DFT results

Q: What does PBEsol give for HfW2TiSi4 [Pm]?
A: The D(E) averaged from about 0.4 eV below to about 0.4 eV above E_F is 0.562 states/eV per atom.

Q: What does PBE give for AuZn [No. 166]?
A: The D(E) averaged from about 0.4 eV below to about 0.4 eV above E_F is 0.232 states/eV per atom.

Task: estimate the r²SCAN+SOC result for NbWS2Se2 [No. 187].
Answer: D(E) averaged from about 0.4 eV below to about 0.4 eV above E_F 0.393 states/eV per atom

Q: What does PBE give for ZrTi3Si8 [Cm]?
A: The D(E) averaged from about 0.4 eV below to about 0.4 eV above E_F is 0.280 states/eV per atom.

Task: estimate the LDA result for CeMg2Si2-type BaPd2As2.
Answer: D(E) averaged from about 0.4 eV below to about 0.4 eV above E_F 0.525 states/eV per atom

Task: estimate the PBEsol result for a neutral Ta interstitial in TaC [P63mc] (32-atom cell).
Answer: D(E) averaged from about 0.4 eV below to about 0.4 eV above E_F 0.397 states/eV per atom

Q: What does r2SCAN give for an In_{Pt} center (site 1 of 3) in Y3Pt4 [No. 148] (1 out of 16)?
A: The D(E) averaged from about 0.4 eV below to about 0.4 eV above E_F is 0.476 states/eV per atom.

Q: What does LDA give for a Co_{Fe}^{0} center (next to 3 Co, 6 Fe, 3 Ni and 2 Pt) in Fe3CoPtNi [No. 156] (36-site supercell)?
A: The D(E) averaged from about 0.4 eV below to about 0.4 eV above E_F is 0.962 states/eV per atom, the spin polarisation of the electronic states near the Fermi level is -7.91 % and the maximum site-projected spin moment is 2.530 Bohr magnetons.

Task: estimate the PBE result for Li4Au2SiSn [R3m].
Answer: D(E) averaged from about 0.4 eV below to about 0.4 eV above E_F 0.246 states/eV per atom

Q: What does WC give for Zn substituting for Sn (site 2 of 2) in AgCu2Sn [Pmm2] (25% Zn)?
A: The D(E) averaged from about 0.4 eV below to about 0.4 eV above E_F is 0.277 states/eV per atom.

Task: estimate the r2SCAN result for a Cd_{In} center (site 2 of 3) in Th3In5 [No. 63] (1 out of 20).
Answer: D(E) averaged from about 0.4 eV below to about 0.4 eV above E_F 0.501 states/eV per atom

Task: estimate the RPBE result for NiRh3Cu2Al2 [No. 42].
Answer: D(E) averaged from about 0.4 eV below to about 0.4 eV above E_F 0.813 states/eV per atom

Task: estimate the r2SCAN result for a V_{B}^{0} center (site 1 of 2) in ReRuB4 [No. 187] (24-site supercell).
Answer: D(E) averaged from about 0.4 eV below to about 0.4 eV above E_F 0.267 states/eV per atom

Q: What does PBEsol give for LiCdSn [No. 194]?
A: The D(E) averaged from about 0.4 eV below to about 0.4 eV above E_F is 0.368 states/eV per atom.

Task: estimate the r2SCAN result for a V_{Sn}^{0} center in TaSnS2 [No. 194] (32-site supercell).
Answer: D(E) averaged from about 0.4 eV below to about 0.4 eV above E_F 0.352 states/eV per atom

Task: estimate the PBE+D3(BJ) result for NbMoS4 [No. 8] (remark: doubtful).
Answer: D(E) averaged from about 0.4 eV below to about 0.4 eV above E_F 0.439 states/eV per atom